First-principles data

Compound & Space group & Case & Functional & Remark & Result \\
\hline
Mg4RhCu & I422 & - & r²SCAN & - & atomic volume 17.9 Å³/atom \\
MgIrSn & No. 129 & - & LDA & - & calculated E_gap 0.00 eV \\
Pt7SbS8 & No. 1 & well-separated dopants & LDA & - & calculated energy of the lowest unoccupied state relative to the highest occupied state 0.000 eV \\
La2Rh3Ni & R-3m & Co substituting for Rh, 1 in 12 & HSE & - & substitution energy E_sub 2.00 eV \\
Ru3Ga2Al & No. 65 & - & LDA & - & D(E) averaged from about 0.2 eV below to about 0.2 eV above E_F 0.847 states/eV per atom \\
MgY2Ag5 & No. 139 & - & GGA-PBEsol & - & D(E) averaged from about 0.4 eV below to about 0.4 eV above E_F 0.557 states/eV per atom \\
TaWMo2Se8 & No. 8 & antimony at the molybdenum position (site 1 of 2), 1 of 4 replaced & r²SCAN & - & D(E) averaged from about 0.4 eV below to about 0.4 eV above E_F 0.382 states/eV per atom \\
IrSF & - & nickel at the iridium position in a sheet, 1 of 12 replaced & HSE & doubtful: it includes the strain energy of another functional's geometry & substitution energy E_sub -0.49 eV \\
V4ZnGeC2 & P-6m2 & (11-20) surface, 5.9 Å film & LDA & - & D(E) averaged from about 0.2 eV below to about 0.2 eV above E_F 0.885 states/eV per atom \\
K8Na3Tl13 & No. 166 & - & GGA-PBEsol & - & bulk modulus B_0 16 GPa \\
BaYB12 & No. 123 & oxygen at the boron position (site 1 of 3), 1 of 24 replaced & r²SCAN & - & D(E) averaged from about 0.4 eV below to about 0.4 eV above E_F 0.070 states/eV per atom \\
In2Al6AsPSb6 & No. 8 & - & HSE & - & formation energy from the elements -0.30 eV per atom \\